Simulation summary

Task: estimate the PET-OMat-S (machine-learned potential) result for the (010) face of CoF4Na (space group Cmmm, no. 65) (film 10.7 angstroms in thickness).
Answer: surface formation energy 0.17 J/m2

Task: estimate the Stillinger-Weber (force field) result for the (010) face of Cd3SSeTe (space group Imm2, no. 44) (film 8.9 angstroms in thickness).
Answer: surface formation energy 0.72 J/m2

Task: estimate the PBEsol result for the (110) face of C3Ta2V (space group I4/mmm, no. 139) (film 6.5 angstroms in thickness).
Answer: surface formation energy 1.71 J/m2

Task: estimate the rigid-ion Morse (force field) result for the (100) face of ferroelectric orthorhombic zirconia (film 10.5 angstroms in thickness).
Answer: surface formation energy 2.40 J/m2
Measurements on ZrO2 (monoclinic, P21/c) find a mean surface energy of 1.9 J/m² (surface enthalpy, derived from experimental data).

Q: What does PBEsol give for the (010) face of N3NbTiZr (space group Imm2, no. 44) (film 4.4 angstroms in thickness)?
A: The surface formation energy is 1.50 J/m2.

Task: estimate the MACE-MPA-0 (machine-learned potential) result for the (100) surface of rutile TiO2 (space group P42/mnm) (9.3 Å film).
Answer: surface formation energy 0.56 J/m2
Experimentally, TiO2 (rutile, P42/mnm) has a mean surface energy of 2.2 J/m² (calorimetry).

Task: estimate the PBE result for the (110) face of BaBiClSr (space group P4/mmm, no. 123) (film 13.2 angstroms in thickness) (remark: doubtful: it includes the strain energy of another functional's geometry).
Answer: surface formation energy 0.19 J/m2

Q: What does PBEsol give for the (010) face of platinum digermanide (PtGe2) (space group Pnnm, no. 58) (film 9.3 angstroms in thickness)?
A: The surface formation energy is 1.33 J/m2.